DFT results

Formula  Symmetry  System  Method  Remark  Result
Be3HgS4  P-43m  -  PBEsol  -  direction-averaged hole mass mh (harmonic mean) 0.542 m_e; G_Hill 39.99 GPa; E_Hill 103.9 GPa; C11 126.3 GPa; C12 66.07 GPa; C44 48.35 GPa
ScGa2Al3N6  P3m1  neutral N vacancy (site 2 of 6), 36-atom cell, from the pure elements  HSE06  doubtful: it includes the strain energy of another functional's geometry  defect formation enthalpy ΔHf 4.33 eV